DFT results

At the HSE06 level, Hf on Al's site next to S on N's site in wurtzite AlN (P63mc) (charge 0, spin 1, about C3v symmetry, nucleus: Al with 4 N at 1.84 to 1.91 Å, 3.2 Å from the atom with the most spin, mean of 6 alike) (remark: the isotropic part lacks core polarization) shows an a_iso(²⁷Al) of 2.40 MHz and a ²⁷Al dipolar hyperfine coupling b (A_∥ = a_iso + 2b) of -0.62 MHz.
According to HSE06, La on Al's site next to interstitial O in alpha-Al2O3 (R-3c) (charge +1, spin 1/2, about C1 symmetry, nucleus: Al with 6 O at 1.77 to 1.96 Å, 1.78 Å from the atom with the most spin) (remark: the isotropic part lacks core polarization) has an a_iso(²⁷Al) of -15.7 MHz and a ²⁷Al dipolar hyperfine coupling b (A_∥ = a_iso + 2b) of 1.58 MHz.